Q: What does r2SCAN give for Hg4SSe2Te [P3m1]?
A: The formation energy is -0.21 eV per atom.

Q: What does LDA give for TaHfS2Se2 [P-6m2] (remark: doubtful: it includes the strain energy of another functional's geometry)?
A: The formation energy is -1.12 eV per atom.

Task: estimate the PET-OMat-S+D3(BJ) (machine-learned potential) result for In$_4$Se$_3$S [P3m1, trigonal].
Answer: formation energy -0.51 eV per atom

Task: estimate the PET-MAD-S 1.6 (machine-learned potential) result for In$_5$YN$_6$ (indium yttrium nitride) [P31m, trigonal].
Answer: formation energy -0.38 eV per atom

Q: What does PBE give for Al$_4$AsP$_3$ [P-43m, cubic]?
A: The formation energy is -0.59 eV per atom.

Q: What does PBEsol give for Si2GeSn [P3m1]?
A: The formation energy is 0.12 eV per atom.

Q: What does LDA give for TaW2Mo3 [Pm] (remark: doubtful: it includes the strain energy of another functional's geometry)?
A: The formation energy is -0.06 eV per atom.

Task: estimate the PBE result for WNbCSi [R3m].
Answer: formation energy -0.18 eV per atom